r2SCAN+U+rVV10 gives KTl3Co2Cl8 (P-3m1) a mean Bader charge (K) of 0.84 e, a mean Bader charge (Tl) of 0.79 e, a mean Bader charge (Co) of 1.23 e and a mean Bader charge (Cl) of -0.71 e. r2SCAN shifted to the HSE06 gap predicts that RbKH2Cl4 (I422) has a refractive index at 589 nm (across c) of 1.66 and a refractive index at 589 nm (along c) of 1.55.